{"compound": "the product complex of the gas-phase protolysis Co(Me-amd)2 + HCOOH → Co(Me-amd)(HCOO) + HMe-amd", "system": "quartet; HMe-amd: N,N'-dimethylacetamidine, Me-amd: N,N'-dimethylacetamidinate", "method": "PBE0-D3(BJ)//ωB97X-D3(BJ)", "remark": "not checked against measurements", "H(298 K) − ΣH(free reactants, 298 K) [kJ mol⁻¹]": -130.9}
{"compound": "low quartz (silica)", "system": "K interstitial neighboring Ge incorporated on the Si sublattice (K_i–Ge_Si), charge 0, spin 1/2, about C1 symmetry", "method": "PBEsol on HSE06 geometries", "remark": "this charge is never the stable one", "net spin magnetization summed over all Ge sites [electrons]": 0.46, "net spin magnetization summed over all K sites [electrons]": 0.00, "net spin magnetization summed over all O sites [electrons]": 0.51, "net spin magnetization summed over all Si sites [electrons]": 0.02}
{"compound": "amorphous In-Ga-Zn-O (In:Ga:Zn = 2:1:1)", "system": "In atom (bonded to 6 O; 3.80 Å from the defect) at an O vacancy with one H 2.3 Å away (charge -1; as H on metal; the missing O was bonded to 1 In and 2 Ga; the metals nearest to the vacant site are Ga at 1.7 Å, In at 1.7 Å, Ga at 2.2 Å, Zn at 3.2 Å and In at 3.2 Å)", "method": "r2SCAN meta-GGA", "remark": "such values missed their lab check, which had only other elements; a learned potential made the glass; it may ionize in a larger cell; metals trap two of the electrons, and in HSE06 such forms are almost never as stable as charge +1", "quadrupole coupling constant C_Q of ¹¹⁵In [MHz]": -104, "EFG asymmetry parameter η": 0.36}
{"compound": "the reaction Ru(chd)* → Ru(cyclo[CH2CHCHCHCHCH])* + H* on Ru(10-15) precovered with 13.3 O per nm²", "system": "1.35 nm² cell, chd: 1,3-cyclohexadiene", "method": "RPBE//rev-vdW-DF2", "remark": "the layer rearranges into a higher form than its reference, and a lower one may exist; the barrier may be too high, as the path starts above the reactants' lowest state; the search may have missed a lower arrangement of the layer; the barrier may be too low, as DFT didn't follow the whole path; the top lies below the separated reactants or products", "forward barrier Ea,fwd, referenced to the adsorbed reactant [eV]": 0.90, "reverse activation barrier from the separately adsorbed products [eV]": -0.07}